Computed values

| Compound | Symmetry | System | Method | Volume [Å^3/atom] |
|---|---|---|---|---|
| trigonal Na2SO | P31m | +2% biaxial strain in the (0001) plane | MACE-MPA-0 (machine-learned potential) | 18 |